DFT results

When an inhibitor layer of diethyl sulfide (bound by Et2S → C4H9S* + ½ H2) on Cu(111) (clean surface) (1.48 nm² supercell) is calculated with rev-vdW-DF2//r²SCAN+rVV10 (remark: r2SCAN+rVV10 missed its lab check on layers' densities and losses), the reaction energy per added molecule from 0 to 0.7 per nm² is -0.05 eV, the reaction energy per added molecule from 0.7 to 1.3 per nm² is -0.08 eV and the reaction energy per added molecule from 1.3 to 2 per nm² is 0.00 eV.